Simulation summary

InGaZnO4 (P2/m), Li on Zn's site, Ga and Zn ordered in rows, charge -1, atom: Ga with 5 O at 1.87 to 2.05 Å, 3.1 Å from the defect / r2SCAN ΔSCF (remark: such values missed their lab check, which had only other elements) / E_B(Ga 2p) − E_B(Ga 2p, perfect crystal): -0.48 eV / Ga 2p initial-state CLS vs. defect-free bulk: -0.49 eV / final-state term of the Ga 2p CLS (referenced to the defect-free bulk): 0.01 eV